First-principles data

the aqueous cleavage of the Si-Si bond of SiH(OH)2-SiH3 (a cluster model of silicon) by F⁻ with NH4⁺, 3 further explicit waters, etchant at 1 mol/L, its parts already together, associative path
functional: PBE0-D3(BJ)/SMD//B3LYP-D4
remark: this method missed its lab check
Gibbs energy of the reactant complex relative to the separated reactants (25 °C): 2.8 kJ/mol
Gibbs energy of the first transition state relative to the separated reactants (Si-F forms, 25 °C): 39.4 kJ/mol
Gibbs energy of the first intermediate relative to the separated reactants (adduct, 25 °C): 26.6 kJ/mol
Gibbs energy of the second transition state relative to the separated reactants (Si-Si breaks, 25 °C): 50.6 kJ/mol
Gibbs energy of the second intermediate relative to the separated reactants (with the bond broken and a new group on the center, 25 °C): 26.3 kJ/mol
Gibbs energy of the product complex relative to the separated reactants (25 °C): -75.7 kJ/mol